| crystal | space group | functional | remark | energy of mixing from SrAlGeH and PbAlGeH in the P3m1 structure [meV/atom] |
|---|---|---|---|---|
| rhombohedral Al3PbSr2Ge3H3 | R3, no. 146 | PET-MAD-S 1.6 (machine-learned potential) | doubtful: the cell and its end members may not have kept one structure | 9.010 |